First-principles data

| Formula | Space group | Case | Method | Remark | Result |
|---|---|---|---|---|---|
| Mo((CH3)3CN)2(N(CH3)2) adsorbed on Mo/N-terminated β-Mo2N(001) | - | - | rev-vdW-DF2 | the program warned about an electronic state | shortest bond from adsorbate Mo to surface Mo 2.68 Å; shortest bond from adsorbate N to surface Mo 2.04 Å; longest C-C bond length within the adsorbate 1.54 Å; longest Mo-N bond length within the adsorbate 2.15 Å; longest C-N bond length within the adsorbate 1.47 Å |
| gaseous GaCl2(CO) | - | name: carbonyldichlorogallium | ωB97M-V//ωB97X-D3(BJ) | not checked against measurements | adiabatic ionization energy 7.49 eV |
| vacancy-compensated Ba-doped Pca2₁ ZrO₂, Ba on 3.12% of cation sites and vacancies on 1.56% of O sites | - | film orientation (001), 0% biaxial strain, Zr₃₁BaO₆₃ simulation cell, one quasi-random structure | r²SCAN+rVV10 | - | density 6.025 g/cm³; effective polar phonon frequency 300 cm-1 |
| bare Cu(111) | - | RuO4 adsorbed on a full inhibitor layer of CF3COOH (bound by CF3COOH → C2O2F3* + ½ H2; 6.1 per nm²), 1.48 nm² cell | optB88-vdW//r²SCAN+rVV10 | not checked against measurements; it binds more strongly between the inhibitors | molecular adsorption energy (negative if bound) -0.34 eV |
| intermediate in the aqueous cleavage of the Si-H bond of Si(GeH3)(SiH3)(OH)-H (a cluster model of SiGe) by HF | - | 3 further explicit waters, etchant at 1 mol/L, associative path; at this point: adduct | ωB97M-V/SMD//B3LYP-D4 | - | Si-H Wiberg bond order (bond to the leaving group) 0.87; intrinsic atomic orbital charge on the central Si 0.97 e; intrinsic atomic orbital charge on the leaving H -0.19 e; Si-F Wiberg bond order (new bond) 0.38 |
| bare α-Al2O3(0001) | - | ordered monolayer of the sulfonic acid C6H6O3S (R-SO3H → RSO3* + H*, R = phenyl, H* on a surface anion), 3.41 molecules per nm², 2 per cell | optB88-vdW on rev-vdW-DF2 geometries | this kind of calculation missed its lab check; such changes were mostly too negative | change in work function on coating (the step in the vacuum level, with no band bending) -0.59 eV |
| two-atom system of uncharged Ne and Ca in free space | - | lowest electronic state found, interaction energy divided by the bare nuclear Coulomb repulsion | scalar-relativistic r²SCAN | not checked against measurements | screening function (0.125 Å apart) 0.438; screening function (0.15 Å apart) 0.385; screening function (0.2 Å apart) 0.298; screening function (0.25 Å apart) 0.233; screening function (0.3 Å apart) 0.187; screening function (0.35 Å apart) 0.155 |
| reaction CH3CH2CHC* → CH3CHCHC* + H* on θ-CuAl2(001) | - | - | non-spin-polarized r²SCAN+rVV10//rev-vdW-DF2 in VASP | the same calculation in rev-vdW-DF2 missed its lab check; these minima needn't be the lowest | forward barrier from the local minimum just before the transition state 0.974 eV; reverse barrier from the local minimum just after the transition state 0.437 eV |
| amorphous In-Ga-Zn-O (In:Ga:Zn = 3:1:1) | - | O atom (neighbours In at 2.10 Å (which has 4 O), In at 2.24 Å (6 O), In at 2.42 Å (6 O), In at 2.50 Å (6 O); 3.35 Å from the defect) at an O vacancy (charge +1; the missing O was bonded to 4 In; nearest metals In at 2.1 Å, In at 2.2 Å, In at 2.6 Å, In at 2.6 Å and In at 3.7 Å) | LAK on r²SCAN geometries | not checked against measurements; a learned potential made the glass; it may ionize in a larger cell; this form is never the stable one in HSE06 | isotropic ¹⁷O hyperfine coupling -39.9 MHz; principal ¹⁷O hyperfine value (smallest in size) -30.4 MHz; principal ¹⁷O hyperfine value (middle in size) -30.6 MHz; principal ¹⁷O hyperfine value (largest in size) -58.8 MHz |
| silicon-I | - | H interstitial paired with a substitutional S dopant (Hᵢ–S_Si), charge +1, atom: Si with 1 S at 2.33 Å and 3 Si at 2.34 to 2.37 Å, 2.3 Å from the defect | PBEsol ΔSCF on r²SCAN geometries | such values missed their lab check; one k-point can split like atoms by about 0.3 eV; the frozen core may make Si's shifts 10 to 20% too large | core-level Si 2p binding-energy shift (relative to the perfect crystal) 1.11 eV |
| amorphous indium zinc oxide with an atomic In:Zn ratio of 2:1 | - | O atom (bonded to 3 In and 1 Zn at 2.00 to 2.28 Å), melt-quench model no. 1, without defects | HSE06 on r²SCAN geometries | such values missed their lab check; a learned potential made the glass | quadrupole coupling C_Q of ¹⁷O 1.59 MHz |
| 2H-WSe2 | P63/mmc | interstitial H | r²SCAN+rVV10 with HSE06 band edges | a charge may not be stable; not checked against measurements | lowest stable charge -1 e |
| monoclinic hafnium oxide | - | F interstitial paired with an Al-on-Hf substitution (Fᵢ–Al_Hf), q = -1, S = 1/2, approximately C1 symmetry | DD-PBE0 on HSE06 geometries | this charge is never the stable one | net spin on all the Al atoms 0.00 electrons; net spin on all the F atoms 0.00 electrons; net spin on all the Hf atoms -0.03 electrons; net spin on all the O atoms 1.03 electrons |
| one V atom on free-standing monolayer h-BN with a single B vacancy | - | - | HSE06+rVV10 on r²SCAN+rVV10 geometries | not checked against measurements; leaving the opening costs more | barrier to pass through the sheet from where it lands 1.20 eV |
| 2H-WS2 | P63/mmc | interstitial K | DD-RSH-CAM | a lower state may be missing; this method missed its lab check | highest stable charge 1 e; lowest stable charge 0.00 e |
| undercoordinated Si atom with three O neighbours near the interface in model 2 of SiO₂ on Si(001) | - | 2.6 Å into the amorphous SiO2 from interface 1, total charge 0, reaction: Si• + HF → Si-F + H | r²SCAN+rVV10 + transition-state theory with a kT/h prefactor | one path at one site in one model; the released atom ends up bonded, not free; the reactants have a lower arrangement; not checked against measurements | log10 of the zero-point-corrected forward rate per second (at 125 °C) 10.2; log10 of the zero-point-corrected forward rate per second (at 400 °C) 11.5 |